First-principles data

## Ba4 Cd1 O12 Ru3 in C2/m
HSE06 results
calculated VBM–CBM gap: 1.75 eV